| Crystal | Theory | Remark | Result |
|---|---|---|---|
| single Ag atom on freestanding 1H-WS2 monolayer with one S vacancy in the top S layer | RPBE on r²SCAN+rVV10 geometries | not checked against measurements | penetration barrier from above, relative to the landing site 7.06 eV; ΔE‡ for upward passage through the sheet, relative to the landing site on the lower face 5.89 eV |
| one W atom on free-standing pristine hexagonal bilayer SiO2 | r²SCAN+rVV10 | not checked against measurements; the top is a crossing of two electronic states; a lower site may be missing; a trap on the path costs more to leave; assumes that the spin changes freely | out-of-plane migration barrier through the layer from the landing site 1.40 eV |
| one Mn atom on free-standing pristine monolayer h-BN | r²SCAN+rVV10 | not checked against measurements; assumes that the spin changes freely | out-of-plane migration barrier through the layer from the landing site 6.21 eV |
| one Au adatom on free-standing monolayer 1H-MoS2 with one Mo replaced by Nb | rev-vdW-DF2 on r²SCAN+rVV10 geometries | not checked against measurements | out-of-plane migration barrier through the layer from the landing site 6.13 eV |